Calculated properties

PBE+D3(BJ) predicts that CsNiCl3-type cesium cadmium bromide (under uniaxial strain of -1% in the [11-20] direction) has an elastic strain energy of 0.288 meV per atom and a uniaxial stress (tension positive) of -0.287 GPa. PBE gives InGaP2 [Cm] an atomic volume of 24.0 A^3/atom.